FeNi₃Al₄ (P4/mmm) was studied in PBEsol, where its min. optical phonon freq. at Γ (imag. as negative) equals 123.9 cm-1.